formula & case & method & remark & principal ¹¹⁹Sn hyperfine value (smallest in size) [MHz] & principal ¹¹⁹Sn hyperfine value (middle in size) [MHz] & principal ¹¹⁹Sn hyperfine value (largest in size) [MHz] \\
\hline
tetragonal rutile SnO$_{2}$ & point defect Y$_{Sn}$, charge +1, spin 1, about C2v symmetry, nucleus: Sn with 6 O at 2.04 to 2.08 Å, 4.76 Å from the atom with the most spin, mean of 4 alike & DFT-HSE06 & the isotropic part lacks core polarization & 8.48 & 9.92 & 10.0 \\